Simulation summary

Compound, Case, Theory, Aluminum–bromine distance for the bond that the reaction forms [Å], Mayer bond order of the new Al–Br bond made by the reaction
"post-reactive complex for SiBr₂(CH₃)₂ + Al(CH₃)₃ → SiBr(CH₃)₃ + Al(CH₃)₂Br (ligand exchange, gas phase)", spin multiplicity 1, ωB97X-D3(BJ), 2.31, 0.97
the product complex of the gas-phase ligand exchange W(CH3)3Br2 + Al(CH3)3 → W(CH3)4Br + Al(CH3)2Br, doublet, ωB97X-D3(BJ), 2.42, 0.66